First-principles data

Sn₂MgO₃ (#59), neutral Mg-on-Sn antisite defect, 24-atom supercell by sX-LDA -> calculated widest band gap in the vicinity of the Fermi level 1.612 eV, calculated highest occupied to lowest unoccupied eigenvalue gap 1.612 eV
Al₃InSc₄N₈ (#160), substitutional Mg impurity at the Sc site (site 2 of 4), Mg doping level: 8.33% by GGA-PBEsol -> calculated widest band gap in the vicinity of the Fermi level 0.636 eV, calculated highest occupied to lowest unoccupied eigenvalue gap 0.000 eV
rock salt strontium monoxide, substitutional Ti impurity at the Sr site, 1 of 16 replaced by r²SCAN -> calculated widest band gap in the vicinity of the Fermi level 3.117 eV, calculated highest occupied to lowest unoccupied eigenvalue gap 0.000 eV [experimental value: undoped SrO (Fm-3m): band gap = 5.7 eV]
Al₂InSc₂N₅ (#44), neutral In-on-Sc antisite defect (site 2 of 2), 50-atom supercell by r²SCAN -> calculated widest band gap in the vicinity of the Fermi level 1.984 eV, calculated highest occupied to lowest unoccupied eigenvalue gap 1.984 eV
OsBa₂HO₆ (#8) by WC (remark: not the ground state) -> calculated widest band gap in the vicinity of the Fermi level 1.183 eV, calculated highest occupied to lowest unoccupied eigenvalue gap 0.000 eV
Al₂Te₂ClBr (#8) by HSE06+D3(BJ) -> calculated widest band gap in the vicinity of the Fermi level 2.997 eV, calculated highest occupied to lowest unoccupied eigenvalue gap 2.997 eV
Al₅InAsSb₅ (#156), substitutional Ge impurity at the Al site (site 1 of 5), 1 of 20 replaced by r²SCAN -> calculated widest band gap in the vicinity of the Fermi level 0.327 eV
B-Nb2O5 (C2/c), Ge substituting for Nb, 1 in 8 by HSE -> calculated widest band gap in the vicinity of the Fermi level 2.332 eV, calculated highest occupied to lowest unoccupied eigenvalue gap 2.332 eV, cell spin magnetic moment 1 μB, maximum local spin moment 0.824 μB [experimental value: Nb2O5 (phase not stated): band gap = 3.4 eV (n-type)]
AlLaGeO₅ (#15), substitutional N impurity at the O site (3-fold site), 1 of 20 replaced by r²SCAN -> calculated widest band gap in the vicinity of the Fermi level 1.701 eV, calculated highest occupied to lowest unoccupied eigenvalue gap 1.701 eV
Cu2Al2STe3 (C2), Cl substituting for S, 1 in 4 by HSE -> calculated widest band gap in the vicinity of the Fermi level 1.565 eV, calculated highest occupied to lowest unoccupied eigenvalue gap 0.000 eV
Zr2Sn2SSe7 (P3m1) by HSE06+D3(BJ) -> calculated widest band gap in the vicinity of the Fermi level 1.063 eV, calculated highest occupied to lowest unoccupied eigenvalue gap 1.063 eV
CsFeCl₄ (caesium tetrachloroferrate(III)) (#62), neutral Cl self-interstitial, 24-atom supercell by r²SCAN -> calculated widest band gap in the vicinity of the Fermi level 0.805 eV, calculated highest occupied to lowest unoccupied eigenvalue gap 0.805 eV
YInV2O8 (I-4m2), Ta substituting for V (site 2 of 2), 1 in 6 by GGA-PBEsol -> calculated widest band gap in the vicinity of the Fermi level 2.674 eV, calculated highest occupied to lowest unoccupied eigenvalue gap 2.674 eV
ZnCa₂SrO₄ (#63), substitutional Hg impurity at the Zn site, 1 of 4 replaced by r²SCAN -> calculated widest band gap in the vicinity of the Fermi level 2.560 eV, calculated highest occupied to lowest unoccupied eigenvalue gap 2.560 eV
AlInSe₃ (#36) by evGW@r2SCAN -> calculated widest band gap in the vicinity of the Fermi level 2.208 eV, calculated highest occupied to lowest unoccupied eigenvalue gap 2.208 eV
UNa₄O₅ (#87), neutral vacancy on the O sublattice (5-fold site), 40-atom supercell by GGA-PBEsol -> calculated widest band gap in the vicinity of the Fermi level 1.778 eV, calculated highest occupied to lowest unoccupied eigenvalue gap 0.000 eV